Simulation summary

* CsGaCdCl$_6$ (space group P312, no. 149): DFT (PBEsol) electron effective mass 0.68 mₑ
* TiNiGe half-Heusler: r2SCAN meta-GGA electron effective mass 0.94 mₑ
* ordered Ga$_{0.75}$Al$_{0.25}$P$_{0.5}$Sb$_{0.25}$As$_{0.25}$ (space group P1, no. 1), at 1 GPa: DFT (PBEsol) (remark: doubtful: the gap is so narrow that the bands may be inverted) electron effective mass 0.11 mₑ
* bismuth tungstate (space group C2/m, no. 12): AK13 electron effective mass 2.74 mₑ
* β-PbO (space group Pbcm): GLLB-SC electron effective mass 0.37 mₑ
* ZrSnSi$_2$O$_8$ (space group I$\bar{4}$, no. 82), +3% (001) biaxial strain, out-of-plane dimension fixed: mBJ electron effective mass 0.58 mₑ
* Cs$_2$Te$_3$ (space group Cmc2$_1$, no. 36), -1% [100] uniaxial strain: AM05 electron effective mass 0.48 mₑ
* Cd$_3$PbS$_2$Te$_2$ (space group R3m, no. 160): WC electron effective mass 0.16 mₑ
* ScSnIO$_6$ (space group P312, no. 149): mBJ electron effective mass 0.63 mₑ
* NaBaHgBi (space group F$\bar{4}$3m, no. 216), under biaxial strain of +1.5% in the (111) plane: HSE06 hybrid DFT (remark: doubtful) electron effective mass 0.33 mₑ
* SiSSe (space group P2$_1$/c, no. 14), +2% uniaxial deformation along [001], cell otherwise fixed: r2SCAN+D3(BJ) electron effective mass 0.73 mₑ
* RuCu$_2$O$_2$F$_4$ (space group C2/m, no. 12): LDA+U electron effective mass 1.33 mₑ
* Bi2YS4Cl (space group C2/m): LAK electron effective mass 0.31 mₑ
* monoclinic benzene (C$_6$H$_6$), under biaxial strain of -1.5% in the (001) plane: mTASK (remark: doubtful) electron effective mass 2.32 mₑ
* H$_4$Pb$_2$CuO$_4$Br$_2$ (space group P4mm, no. 99): DFT (PBEsol) (remark: doubtful: the gap is so narrow that the bands may be inverted) electron effective mass 0.78 mₑ
* GaBN$_2$ (space group P$\bar{6}$m2, no. 187): HSE06+D3 electron effective mass 0.81 mₑ
* yttrium tantalate (space group P$\bar{4}$m2, no. 115): r2SCAN meta-GGA (remark: doubtful) electron effective mass 0.74 mₑ
* ordered Cd$_{0.5}$Hg$_{0.5}$S$_{0.75}$Se$_{0.25}$ (space group Pm, no. 6): rSCAN electron effective mass 0.05 mₑ
* C8H18N2Te4 (space group C2/m), -0.75% biaxial strain in the (100) plane: HSE12 electron effective mass 1.20 mₑ
* PbZnSSe (space group P6$_3$mc, no. 186): vdW-DF-C09 electron effective mass 0.82 mₑ
* C2H8Cl2N4Se2Zn (space group P-1): r2SCAN+D3(BJ) (remark: doubtful) electron effective mass 2.64 mₑ
* tetragonal calcium titanate: WC (remark: doubtful) electron effective mass 0.77 mₑ
* C6H4Br2O2Te (space group Pc): MS0 (remark: doubtful) electron effective mass 2.20 mₑ
* TiSOCl$_6$ (space group P$\bar{1}$, no. 2), -3% (001) biaxial strain, out-of-plane dimension fixed: r2SCAN+D3(BJ) electron effective mass 2.59 mₑ